First-principles data

We ran DFT-r2SCAN on a neutral Zn vacancy in AgZnInSe3 in C2221 and found that its change in total supercell magnetisation on introducing a vacancy is 0.00 Bohr magnetons.
We ran r²SCAN+rVV10 on a neutral Se vacancy defect in CdHg2Se3 in Cc and found that its change in total supercell magnetisation on introducing a vacancy is 0.00 Bohr magnetons.
When a neutral Pd vacancy defect in CuPdSr in Imma is calculated with DFT-r2SCAN, the change in total supercell magnetisation on introducing a vacancy is 0.00 Bohr magnetons.
We ran DFT-r2SCAN on a neutral Ga vacancy defect in GaSc2S in Cmcm and found that its change in total supercell magnetisation on introducing a vacancy is 0.00 Bohr magnetons.
We ran DFT-r2SCAN on a neutral N vacancy defect in Ti2BN in Cmcm and found that its change in total supercell magnetisation on introducing a vacancy is 0.00 Bohr magnetons.
We ran DFT-r2SCAN on a neutral Ta vacancy defect in Ta2MgN4 in Cmcm and found that its change in total supercell magnetisation on introducing a vacancy is 0.00 Bohr magnetons.
We ran DFT-r2SCAN on a neutral O vacancy defect in Nb4RbO6 in P4/mmm and found that its change in total supercell magnetisation on introducing a vacancy is 0.63 Bohr magnetons.
We ran DFT-r2SCAN on a neutral O vacancy in Nb4O5 in Cmmm and found that its change in total supercell magnetisation on introducing a vacancy is 0.00 Bohr magnetons.
When a neutral Te vacancy defect in AlCuGeTe4 in I-4 is calculated with r²SCAN+rVV10, the change in total supercell magnetisation on introducing a vacancy is 0.00 Bohr magnetons.
When a neutral Te vacancy defect in NaGeSbTe3 in P3m1 is calculated with r²SCAN+rVV10, the change in total supercell magnetisation on introducing a vacancy is 0.00 Bohr magnetons.
When a neutral O vacancy in BaPdO2 in Cmcm is calculated with DFT-r2SCAN, the change in total supercell magnetisation on introducing a vacancy is 0.00 Bohr magnetons.
We ran DFT-r2SCAN on a neutral N vacancy defect in Ti4AlN3 in P63/mmc and found that its change in total supercell magnetisation on introducing a vacancy is 0.00 Bohr magnetons.